First-principles data

r²SCAN+D3(BJ) run on BiSbSe3 (Cm) finished: orientationally averaged effective hole mass (harmonic average) = 0.261 m0
GGA-PBE run on NbTaNa2O6 (Fm-3m, #225) (remark: doubtful) finished: orientationally averaged effective hole mass (harmonic average) = 1.637 m0
LDA run on TiZnLa2O6 (R-3, #148), (0001) plane strained biaxially by -3%, remaining dimensions unchanged finished: orientationally averaged effective hole mass (harmonic average) = 0.800 m0
r²SCAN run on Zn5CdS6 (P3m1, #156), at p = 1 GPa finished: orientationally averaged effective hole mass (harmonic average) = 0.625 m0
LDA run on Zn5SSe2Te2 (Imm2, #44), under uniaxial strain of -2.4% in the [100] direction finished: orientationally averaged effective hole mass (harmonic average) = 0.187 m0
GLLB-SC run on TiZr2HfO8 (Pm, #6), (100)-plane biaxial strain: -2.25% (remark: doubtful) finished: orientationally averaged effective hole mass (harmonic average) = 1.424 m0
GGA-PBEsol run on RbCsGe2I6 (Pm, #6) finished: orientationally averaged effective hole mass (harmonic average) = 0.721 m0, G_VRH = 3.30 GPa, E_VRH = 8.76 GPa, ν_VRH = 0.328, vL (polycrystal) = 1.698 km/s
PBEsol+D3 run on Cs2Pb2Cl3Br3 (P-4m2) finished: orientationally averaged effective hole mass (harmonic average) = 0.150 m0
LAK run on beta-tridymite SiO2 (P63/mmc), -2.4% uniaxial strain along [11-20] (remark: doubtful) finished: orientationally averaged effective hole mass (harmonic average) = 1.513 m0
GGA-PBEsol run on AlGaInP3 (Imm2, #44) finished: orientationally averaged effective hole mass (harmonic average) = 0.231 m0
r²SCAN run on AlIn4Sb5 (R3m, #160) finished: orientationally averaged effective hole mass (harmonic average) = 0.057 m0
PBE+D3(BJ) run on Br2Cl3F3 (Cm, #8), (001)-plane biaxial strain: +0.75% finished: orientationally averaged effective hole mass (harmonic average) = 3.415 m0, energy relative to the unstrained structure = -0.011 meV/atom, average in-plane stress (tensile positive) = 0.112 GPa
PBE+D3(BJ) run on WMoSe4 (Pmmn), +1% biaxial strain in the (010) plane finished: orientationally averaged effective hole mass (harmonic average) = 0.841 m0, energy relative to the unstrained structure = 2.599 meV/atom, average in-plane stress (tensile positive) = 2.180 GPa
AM05 run on AlGa2As3 (I-4m2, #119) finished: orientationally averaged effective hole mass (harmonic average) = 0.129 m0, G_VRH = 42.35 GPa, E_VRH = 105.3 GPa, ν_VRH = 0.243, Vickers hardness predicted by an empirical model = 6.395 GPa
optB88-vdW run on TiSiC2 (R3m, #160), (0001)-plane biaxial strain: -2% finished: orientationally averaged effective hole mass (harmonic average) = 1.449 m0, energy relative to the unstrained structure = 11.98 meV/atom, average in-plane stress (tensile positive) = -8.276 GPa
r²SCAN run on NaLiH2 (P4/mmm), +2% biaxial strain in the (001) plane, other dimensions held finished: orientationally averaged effective hole mass (harmonic average) = 0.766 m0
LDA run on In2Te5 (I4/m, #87) finished: orientationally averaged effective hole mass (harmonic average) = 0.281 m0, G_VRH = 16.45 GPa, E_VRH = 39.89 GPa, elastic constant C11 = 47.69 GPa, elastic constant C12 = 6.67 GPa
GGA-PBEsol run on Hf2SiGeO8 (Imm2, #44) finished: orientationally averaged effective hole mass (harmonic average) = 1.705 m0
GGA-PBEsol run on Ba4GaTaO8 (C2/m) finished: orientationally averaged effective hole mass (harmonic average) = 2.945 m0
rev-vdW-DF2 run on Bi4Se3Te3 (P2/m, #10) (remark: doubtful: the gap is so narrow that the bands may be inverted) finished: orientationally averaged effective hole mass (harmonic average) = 0.112 m0
LDA run on In2SeS (R3m, #160) (remark: doubtful: the gap is so narrow that the bands may be inverted) finished: orientationally averaged effective hole mass (harmonic average) = 0.103 m0
GGA-PBE run on InSc4N5 (I4/mmm, #139), (001)-plane biaxial strain: +0.75% (remark: doubtful: the gap is so narrow that the bands may be inverted) finished: orientationally averaged effective hole mass (harmonic average) = 0.374 m0
GGA-PBE run on Ga5YN6 (P3m1) finished: orientationally averaged effective hole mass (harmonic average) = 0.618 m0
r²SCAN+rVV10 run on AlGaSb2 (Cm, #8), under uniaxial strain of +0.8% in the [001] direction finished: orientationally averaged effective hole mass (harmonic average) = 0.169 m0
MS2 run on SnGeSe2 (Pmc21, #26) finished: orientationally averaged effective hole mass (harmonic average) = 0.415 m0
LDA run on KLi2PS4 (I-42m) finished: orientationally averaged effective hole mass (harmonic average) = 1.155 m0, G_VRH = 17.99 GPa, E_VRH = 46.23 GPa, elastic constant C11 = 69.46 GPa, elastic constant C12 = 30.62 GPa
r²SCAN run on SnSi3O8 (R3m, #160) finished: orientationally averaged effective hole mass (harmonic average) = 2.177 m0
GGA-PBEsol run on ZrTi2VO8 (Cm) (remark: doubtful: the gap is so narrow that the bands may be inverted) finished: orientationally averaged effective hole mass (harmonic average) = 3.912 m0
GGA-PBEsol run on Ta2LiNaO6 (Cmmm, #65) (remark: doubtful) finished: orientationally averaged effective hole mass (harmonic average) = 1.669 m0
LDA run on GeC3O8 (C2) finished: orientationally averaged effective hole mass (harmonic average) = 2.008 m0
r²SCAN run on ZnCd3S3Se (Pm, #6), under uniaxial strain of +2.25% in the [010] direction finished: orientationally averaged effective hole mass (harmonic average) = 0.424 m0, energy relative to the unstrained structure = 1.878 meV/atom, uniaxial stress (tension positive) = 1.163 GPa
GGA-PBE run on LiNaS2 (P3m1, #156), (0001)-plane biaxial strain: +1% finished: orientationally averaged effective hole mass (harmonic average) = 1.452 m0, energy relative to the unstrained structure = 0.946 meV/atom, average in-plane stress (tensile positive) = 0.763 GPa